Calculated properties

## gas-phase ligand exchange TiCpCl3 + Zn(C2H5)2 → Ti(C2H5)CpCl2 + Zn(C2H5)Cl
PBE0-D3(BJ) on a saddle from the learned potential OrbMol-v2 results
remark: not checked against measurements; DFT didn't confirm this saddle
singlet transition-state energy without ZPE relative to the free reactants: 25.5 kJ mol⁻¹

## gas-phase ligand exchange Ir(cod)Cp + AlCl3 → Ir(cod)Cl + AlCpCl2, cod: 1,5-cyclooctadiene
PW6B95-D3(BJ) on a saddle from the learned potential OrbMol-v2 results
remark: not checked against measurements; DFT didn't confirm this saddle
electronic energy of the transition state for step 1 of 2 on the singlet pathway relative to the separated reactants: 1.5 kJ mol⁻¹